{"formula": "cubic aluminum arsenide", "sg": "No. 216", "case": "screw-oriented perfect dislocation, Burgers vector 1/2⟨110⟩, line along ⟨110⟩, core structure: shuffle set, in the middle of a six-membered ring, dipole array with cores 20 Å apart", "xc": "HSE06 on r²SCAN geometries", "remark": "this method missed its lab check", "highest occupied level relative to the bulk VBM (bulk band gap 2.09 eV) [eV]": 0.25, "energy of the lowest empty state with respect to the top of the bulk valence band, at a bulk energy gap of 2.09 eV [eV]": 1.95}